formula  system  method  remark  result
pristine (-111) facet of m-HfO₂  C atom (bonded to 3 H and N; C-N 1.45 Å; one of 9 alike) of intact adsorbed Ta(NMe2)5, coverage 0.76 per nm²  r²SCAN ΔSCF on r²SCAN+rVV10 geometries  its lab check passed, but had no case like this; partly dissociated, with a bond stretched by over 18%  C 1s core ionization energy (relative to the vacuum level of the surface with no adsorbate, calibrated using one experimental peak) 290.80 eV
clean (111)-oriented Cu₂O surface  C atom (in C8H21N2Si; bonded to 3 H and C; one of 5 alike) of reacted SiH2(NHtBu)2 (split into C8H21N2Si (on Cu and O) and OH (with O from the slab, with no bond to the surface)), coverage 0.81 per nm²  HSE06 ΔSCF on r²SCAN+rVV10 geometries  its lab check passed, but had no case like this; another termination may be more stable; the surface is metastable, as it has a lower form; includes a rearrangement of the slab; other products may be lower  C 1s core ionization energy (relative to the vacuum level of the surface with no adsorbate, calibrated using one experimental peak) 289.80 eV
hydroxylated (0001) surface of α-Al₂O₃ with a bridging OH density of 15.3 nm⁻²  C atom (in a molecule with no bond to the surface; bonded to H and 2 C; one of 5 alike) of intact adsorbed PhSH, coverage 0.73 per nm²  PBEsol ΔSCF on r²SCAN+rVV10 geometries  its lab check passed, but had no case like this  C 1s core ionization energy (relative to the vacuum level of the surface with no adsorbate, calibrated using one experimental peak) 289.43 eV
hydroxylated hexagonal La₂O₃(0001) with a surface OH concentration of 10.0 × 10¹⁴ cm⁻²  C atom (in C6H19N3OTa; bonded to 3 H and N; one of 6 alike) of the adsorbed product of the step O-Ta(NMe2)4* + H2O → O-Ta(NMe2)3(OH)* + HNMe2 (earlier: Ta(NMe2)5 binds at O-H and loses NMe2 as HNMe2), coverage 0.83 per nm²  r²SCAN ΔSCF on r²SCAN+rVV10 geometries  its lab check passed, but had no case like this; one of several forms of this termination; the surface is metastable, as it has a lower form; the product may have lower forms; a little less sure, as it converged slowly  C 1s core ionization energy (relative to the vacuum level of the surface with no adsorbate, calibrated using one experimental peak) 289.20 eV
β-Si3N4(0001) with 6.0 NH2 and 6.0 NH per nm²  C atom (bonded to 3 H and O; one of 4 alike) of intact adsorbed Ti(OMe)4, coverage 0.67 per nm²  PBEsol ΔSCF on r²SCAN+rVV10 geometries  its lab check passed, but had no case like this  C 1s core ionization energy (relative to the vacuum level of the surface with no adsorbate, calibrated using one experimental peak) 290.58 eV
hydroxylated ZnO(10-10) surface of wurtzite with 3.0 terminal OH, 3.0 bridging OH and 3.0 H₂O molecules per nm²  C atom (in C5HF6O2; bonded to H and 2 C) of reacted hexafluoroacetylacetone (enol) (split into C5HF6O2 (on Zn) and H (on O)), coverage 0.75 per nm²  PBEsol ΔSCF on r²SCAN+rVV10 geometries  its lab check passed, but had no case like this; other products may be lower  C 1s core ionization energy (relative to the vacuum level of the surface with no adsorbate, calibrated using one experimental peak) 289.51 eV
clean NiSi(010) slab (Miller indices referred to the Pnma cell with b shortest)  C atom (bonded to 2 H, O and C; one of 4 alike) of intact adsorbed Si(OEt)4, coverage 0.44 per nm²  r²SCAN ΔSCF on r²SCAN+rVV10 geometries  its lab check passed, but had no case like this; the thin slab distorts; the surface is metastable, as it has a lower form  E_B(C 1s) (E_F = 0, calibrated to one experimental line) 287.35 eV
clean Ni(111)  C atom (in C2H5; bonded to 3 H and C) of the adsorbed product of the step ZnEt2 → ZnEt* + Et*, coverage 1.20 per nm²  PBEsol ΔSCF on r²SCAN+rVV10 geometries  its lab check passed, but had no case like this; the product may have lower forms  E_B(C 1s) (E_F = 0, calibrated to one experimental line) 284.23 eV
hydroxylated α-cristobalite SiO₂(101) (single silanols, 4.9 OH/nm²)  C atom (in C7H9Mn; bonded to 2 H and 2 C) of the adsorbed product of the step O-H* + Mn(EtCp)2 → O-Mn(EtCp)* + EtCpH, coverage 0.61 per nm²  r²SCAN ΔSCF on r²SCAN+rVV10 geometries  its lab check passed, but had no case like this; the product may have lower forms  C 1s core ionization energy (relative to the vacuum level of the surface with no adsorbate, calibrated using one experimental peak) 290.07 eV
bare (010) β-Ga₂O₃  C atom (in C2H6N; bonded to 3 H and N; one of 2 alike) of the adsorbed product of the step Hf(NMe2)4 → Hf(NMe2)3* + NMe2*, coverage 0.73 per nm²  r²SCAN ΔSCF on r²SCAN+rVV10 geometries  its lab check passed, but had no case like this; the surface is metastable, as it has a lower form; the product may have lower forms  C 1s core ionization energy (relative to the vacuum level of the surface with no adsorbate, calibrated using one experimental peak) 291.21 eV
Mo(110) surface with a 1/2 ML (2×1) oxygen overlayer in threefold sites  C atom (in C8H21N2Si; bonded to 2 H, N and C; one of 4 alike) of reacted SiH2(NEt2)2 (split into C8H21N2Si (on O) and H (on Mo)), coverage 0.55 per nm²  PBEsol ΔSCF on r²SCAN+rVV10 geometries  its lab check passed, but had no case like this; other products may be lower  E_B(C 1s) (E_F = 0, calibrated to one experimental line) 285.56 eV
hydroxylated anatase TiO₂(001) surface (4.7 terminal OH/nm²)  C atom (in C6H16N2Ti; bonded to 3 H and N; 2.3 Å above the adsorbate-free surface's top heavy atom) of the adsorbed product of the step O-H* + O-Ti(NEtMe)3* → (O)2Ti(NEtMe)2* + HNEtMe (earlier: Ti(NEtMe)4 binds at O-H and loses NEtMe as HNEtMe), coverage 0.78 per nm²  HSE06 ΔSCF on r²SCAN+rVV10 geometries  its lab check passed, but had no case like this; the real surface's full reconstruction is left out; the product may have lower forms  C 1s core ionization energy (relative to the vacuum level of the surface with no adsorbate, calibrated using one experimental peak) 291.07 eV